* amorphous SiO2 with 4.1 OH per nm², reaction O-H* + Ru(tmm)(CO)3 → O-Ru(CO)3(tmm·H)* (Ru(tmm)(CO)3 = tricarbonyl(trimethylenemethane)ruthenium) at a full inhibitor layer of 2,2,6,6-tetramethyl-3,5-heptanedione (enol) (bound by Hthd + OH* → C11H19O2* + H2O; 1.4 per nm²), less one molecule per cell,, 1.45 nm² cell, gas at 10 Pa: transition-state theory on HSE06-D3(BJ)//r2SCAN+rVV10 (remark: not checked against measurements; one patch of a glass that a learned potential made; the slab has a lower form; with estimated vibrations) Arrhenius activation energy for reaction from the adsorbed state (250 °C) 1.04 eV, log k (base 10, k in s⁻¹) for the surface reaction from the adsorbed state at 250 °C 2.1, log kb (base 10, backward reaction, s⁻¹) at 250 °C 2.7, log10 of the forward turnover frequency in s⁻¹ at 250 °C, neglecting the reverse reaction -4.2
* porous OSG (SiCOH) with CH3/Si = 2/3 (Si27C18O45H54 cell), one He atom, diffusion bottleneck in a single cell, its center 2.62 Å from the closest atom of the guest-free glass, closest contact d(He–H) = 2.72 Å: transition-state theory on r2SCAN+rVV10 (remark: not checked against measurements; the glass is a bond-switching model; may be far too high, as there is hardly a barrier; uncertain by an order of magnitude or more; a real film may be far more permeable) log10 of that cell's dilute-gas permeability in mol/(m s Pa) at 25 °C -11.9, log10 of that cell's dilute-gas permeability in mol/(m s Pa) at 200 °C -11.9, log10 of that cell's dilute-gas permeability in mol/(m s Pa) at 400 °C -11.8